Computed values

We ran r²SCAN on AuW₂N₃ (space group P6̄m2) and found that its mass density is 14.76 g cm⁻³, its cohesion energy is 5.96 eV atom⁻¹ and its DOS at the Fermi level is 0.31 per eV per atom.